Simulation summary

Calculations on RuMo7 (P2/m) with PET-OMat-S (machine-learned potential) yield an E_form of 0.06 eV per atom.

Calculations on Au4AgIn2Sn (Pmm2) with DFT-LDA (remark: doubtful: it includes the strain energy of another functional's geometry) yield an E_form of -0.16 eV per atom.

With revPBE, we obtain for HfO2 (Pca21) an E_form of -3.26 eV per atom. When HfO2 (monoclinic, P21/c) is measured, the formation enthalpy is -1113 kJ/mol (298 K).

With DFT (PBE), we obtain for Pb2HfTiO6 (P4/mmm) an E_form of -2.42 eV per atom.

Calculations on CoFe (P3m1) with DFT (PBEsol) yield an E_form of 0.08 eV per atom.

With MACE-MPA-0+D3(BJ) (machine-learned potential), we obtain for SiO2 (Ima2) an E_form of -2.97 eV per atom. Experimentally, SiO2 (α quartz, P3121) has a formation enthalpy of -910 kJ/mol (298 K).

Calculations on Mg4GeSiO8 (F-43m) with DFT (r2SCAN) yield an E_form of -2.79 eV per atom.

With PET-OMat-S (machine-learned potential), we obtain for Ge2BiSbSe5 (Cm) an E_form of -0.24 eV per atom.

Calculations on ScY2AlO6 (P-6m2) with MACE-MPA-0 (machine-learned potential) yield an E_form of -3.52 eV per atom.

Calculations on IrCuAl4 (P4/mmm) with MS2 (remark: doubtful: it includes the strain energy of another functional's geometry) yield an E_form of -0.32 eV per atom.

Calculations on In2NP (P-3m1) with rVV10 yield an E_form of 0.43 eV per atom.

With DFT (PBE), we obtain for Mg2Be2TeSe3 (R3m) an E_form of -0.71 eV per atom.

Calculations on NbC (P63/mmc) with PET-OMAD-S (machine-learned potential) yield an E_form of -0.55 eV per atom. In experiments on NbC (NaCl type, Fm-3m), the formation enthalpy is -0.716 eV/atom (298 K).

With DFT (PBEsol), we obtain for RbLiS (P4/nmm) an E_form of -1.24 eV per atom.

With PET-MAD-S 1.6 (machine-learned potential), we obtain for Na2FCl (P4/mmm) an E_form of -2.40 eV per atom.

Calculations on NaVO2 (C2/m) with DFT (PBEsol) yield an E_form of -2.15 eV per atom.

With DFT (PBE), we obtain for InAgO (P4_222) an E_form of -0.29 eV per atom.

With DFT (PBE), we obtain for ZrTaTi2Si4 (Pmmm) an E_form of -0.45 eV per atom.

Calculations on Cu2GeO2 (C2/c) with SCAN (remark: doubtful: it includes the strain energy of another functional's geometry) yield an E_form of -0.78 eV per atom.

With MACE-MPA-0 (machine-learned potential), we obtain for MgZn5S6 (R3) an E_form of -0.91 eV per atom.

Calculations on BiInS3 (P2_1/m) with PET-OMat-S (machine-learned potential) yield an E_form of -0.45 eV per atom.

Calculations on Ta2WSi6 (C222) with PW91 (remark: doubtful: it includes the strain energy of another functional's geometry) yield an E_form of -0.35 eV per atom.

Calculations on SrAu5 (P6/mmm) with DFT (PBEsol) yield an E_form of -0.44 eV per atom.

Calculations on Bi2LuAlO6 (R3) with DFT (PBE) yield an E_form of -2.14 eV per atom.

Calculations on ordered In0.5Ga0.5N (I-42d) with MACE-MPA-0 (machine-learned potential) yield an E_form of -0.22 eV per atom.

Calculations on LuYO3 (P3m1) with PW91 yield an E_form of -3.54 eV per atom.

Calculations on In2Al2SbPAs2 (P1) (P1 order with 67% unlike pairs) with PET-OMAD-S+D3(BJ) (machine-learned potential) yield an E_form of -0.18 eV per atom.

With MACE-MPA-0 (machine-learned potential), we obtain for CoMnP (P-62m) an E_form of -0.65 eV per atom.

With DFT-LDA, we obtain for NbPdGe (P4/nmm) (remark: doubtful: it includes the strain energy of another functional's geometry) an E_form of -0.30 eV per atom.

Calculations on ScSi2NbO8 (I-4m2) with MACE-MPA-0+D3(BJ) (machine-learned potential) yield an E_form of -3.05 eV per atom.

With DFT-LDA, we obtain for zincblende ZnS (F-43m) (remark: doubtful: it includes the strain energy of another functional's geometry) an E_form of -0.91 eV per atom. As measured, it has a formation enthalpy of -205.98 kJ/mol (sphalerite, 298.15 K).

With LAK, we obtain for PrCu3C2 (P6/mmm) (remark: doubtful: it includes the strain energy of another functional's geometry) an E_form of 0.61 eV per atom.